## ScFe4Ga (F-43m), substitutional W impurity at the Sc site, 1 out of 4
HSE06 hybrid DFT results
density of states within about 0.4 eV of the Fermi level: 0.453 states/eV per atom
spin polarisation near the Fermi level: -24.40 %
net spin moment of the cell: 40.24 μB
largest spin moment on one atom: 2.946 μB